Relaxed structures from a DFT study of Si2H6 adsorbed on Si-terminated NbSi2(10-12) precovered with 3.9 N(CH3)2 per nm²

They can include metastable forms and reference structures, such as a clean host or a free molecule. Learned potentials proposed many of the starting structures, and made any amorphous part.

A slab (C12H36N6Nb27Si60), relaxed in rev-vdW-DF2 with the first 45 atoms held:
141
Lattice="14.3393 0 0 -4.658 10.7008 0 0 0 27.5" pbc="T T F"
Si 10.837 1.617 6
Si 6.56 2.243 6.037
Si -0.275 5.184 6
Si 9.787 5.81 6.037
Si 2.952 8.751 6
Si -1.325 9.377 6.037
Si 13.782 0.504 6.487
Si 2.67 4.071 6.487
Si 5.897 7.638 6.487
Nb 8.364 0.541 6.881
Si 4.105 1.081 6.863
Nb 11.592 4.108 6.881
Si 7.332 4.648 6.863
Nb 0.479 7.674 6.881
Si 10.559 8.215 6.863
Nb 0.284 2.986 7.313
Nb 3.511 6.553 7.313
Nb 6.738 10.12 7.313
Nb 1.702 0.082 7.744
Nb 4.929 3.648 7.744
Nb 8.156 7.215 7.744
Si 9.119 3.031 7.763
Si -1.993 6.598 7.763
Si 1.234 10.165 7.763
Si 12.238 1.901 8.138
Si 1.126 5.468 8.138
Si 4.353 9.035 8.138
Si 6.803 2.023 8.588
Si 2.526 2.649 8.626
Si 10.03 5.59 8.588
Si 5.753 6.216 8.626
Si -1.082 9.157 8.588
Si 8.981 9.783 8.626
Si 9.748 0.911 9.076
Si -1.364 4.478 9.076
Si 1.863 8.045 9.076
Nb 4.331 0.947 9.47
Si 0.071 1.487 9.451
Nb 7.558 4.514 9.47
Si 3.298 5.054 9.451
Nb 10.785 8.081 9.47
Si 6.525 8.621 9.451
Nb 10.589 3.393 9.901
Nb -0.523 6.96 9.901
Nb 2.704 10.526 9.901
Nb 12.007 0.506 10.302
Si 5.078 3.419 10.312
Nb 0.893 4.058 10.313
Si 8.305 6.994 10.306
Nb 4.114 7.634 10.295
Si -2.797 10.593 10.318
Si 8.223 2.296 10.705
Si 11.449 5.855 10.713
Si 0.329 9.433 10.712
Si 12.832 3.069 11.192
Si 5.93 6.003 11.21
Si 1.726 6.625 11.179
Si 4.958 10.196 11.17
Si 2.728 2.452 11.269
Si 9.157 9.61 11.32
Si 5.719 1.331 11.704
Si 8.955 4.892 11.716
Si -2.139 8.461 11.748
Nb 0.324 1.402 11.996
Nb 3.554 4.939 12.011
Nb 6.759 8.525 12.04
Si 10.416 1.888 12.218
Si -0.719 5.436 12.158
Si 2.558 8.975 12.215
Nb 3.371 0.212 12.369
Nb 6.549 3.788 12.403
Nb 9.775 7.351 12.359
Nb 7.976 0.83 12.803
Si 12.241 0.306 12.908
Si 1.106 3.9 12.937
Nb 11.202 4.391 12.865
Si 4.381 7.397 12.9
Nb 0.123 7.924 12.885
Si 7.359 6.236 13.138
Si 4.222 2.625 13.194
Si -3.663 9.867 13.291
Si 8.792 3.223 13.55
Si -2.306 6.79 13.559
Si 1.035 10.394 13.563
Si 12.977 2.544 13.822
Si 1.954 6.216 13.771
Si 5.017 9.777 13.788
N 9.857 3.984 14.833
N -1.084 7.308 14.842
H 9.08 5.959 14.948
N -3.823 9.868 15.04
H -0.787 5.231 15.079
H 9.13 8.294 15.143
H -1.389 9.37 15.132
H 1.816 1.021 15.223
H 10.523 2.027 15.283
H 6.755 8.066 15.331
H 2.902 3.958 15.416
N 13.337 2.134 15.525
N 2.383 6 15.462
N 5.263 9.535 15.507
H 12.223 0.343 15.557
C 9.396 5.146 15.61
C -0.822 6.135 15.696
C -1.127 8.486 15.713
C 10.282 2.963 15.802
H 0.395 3.68 15.836
H 2.062 8.057 15.79
C 9.858 8.811 15.788
C 1.479 0.188 15.858
H 8.464 0.278 15.976
C 3.094 4.861 16.012
H 4.192 5.026 16.026
C 6.182 8.591 16.109
H 10.232 5.515 16.231
H 0.137 6.243 16.221
H 10.56 8.049 16.18
H -0.129 8.645 16.154
C 12.668 1.072 16.25
H 11.169 3.323 16.344
H 8.551 4.872 16.271
C 2.551 7.195 16.271
C -0.299 3.046 16.407
H -1.637 6.024 16.437
H 3.622 7.443 16.39
H -2.303 10.509 16.412
H 9.472 2.761 16.53
H -1.845 8.34 16.54
C 4.492 10.284 16.485
H 0.784 0.579 16.61
H 5.648 7.831 16.714
H 9.311 9.227 16.65
H 6.893 9.105 16.784
H 13.373 0.541 16.911
H 11.863 1.446 16.913
H -0.981 3.703 16.987
H 0.299 2.48 17.144
H 2.764 4.67 17.051
H 3.888 9.609 17.121
H 9.813 0.164 17.155
H 2.122 7.057 17.283
